Simulation summary

Fe2Ni9As (P4/mmm) was studied in optPBE-vdW, where its calculated energy band gap equals 0.00 eV.
Si₄Se₅O (No. 12) was studied in MS-B86bl (remark: doubtful: it includes the strain energy of another functional's geometry), where its formation energy equals -0.05 eV/atom.
PtNiGe₂ (platinum nickel germanide) (No. 6) (-1.2% biaxial strain in the (100) plane) was studied in PET-OMat-S (machine-learned potential), where its E_strain equals 2.678 meV/atom and its mean biaxial stress (tension positive) equals -2.343 GPa.
Within r2SCAN, Cu₂CdSiSeS₃ (No. 1) (remark: doubtful) is found to have a hole eff. mass (directional harmonic avg.) of 0.611 m_e.
Within TASK, Ge₂PtSe₂Te₂ (No. 12) (remark: doubtful) is found to have a hole eff. mass (directional harmonic avg.) of 0.369 m_e.
In₂GaAl₅N₈ (indium gallium aluminum nitride) (No. 8) was studied in GW (G0W0 from r2SCAN), where its calculated energy band gap equals 3.24 eV.
Within PBEsol+DMFT, CuAl₄MnSe₈ (copper aluminum manganese selenide) (No. 160) is found to have a largest paramagnetic-state d-shell local moment at long times of 4.057 μB and a largest unscreened (instantaneous) d-shell local moment of 4.161 μB.
Within r2SCAN, intermetallic TiWAl₁₀ (No. 149) is found to have a K0 of 120 GPa.
Within PBEsol+DMFT, HfMo3V2N6 (P3m1) is found to have a largest paramagnetic-state d-shell local moment at long times of 0.422 μB, a largest unscreened (instantaneous) d-shell local moment of 1.779 μB and a QP mass enhancement of 1.357.
Within r2SCAN, Hf₂Nb₃MoN₆ (hafnium niobium molybdenum nitride) (No. 38) (-3% biaxial strain in the (001) plane) is found to have an a-axis length of 5.408 Å, a b-axis lattice constant of 2.913 Å, a c-axis length of 15.87 Å, a ρ of 10.84 g/cm3, an average nearest-neighbor distance ⟨dNN⟩ of 2.166 Å and a d_min(Hf–first shell) of 2.195 Å.
intermetallic Pu₂Pt₂Ga (No. 127) was studied in PBEsol (remark: not the ground state; without LO-TO splitting), where its highest optical phonon frequency at Γ equals 152 1/cm.
Within HSE12+SOC, intermetallic V₂NbGa₂ (No. 127) is found to have a calculated energy band gap of 0.00 eV.